At the DFT-PBEsol level, Pt_4 on clean TiC(100) (lowest form found, unreacted with the surface) (remark: the same calculation in r2SCAN+rVV10 missed its lab check; the program warned about an electronic state) shows an Eb/n relative to isolated gas-phase atoms (positive = bound) of 5.71 eV.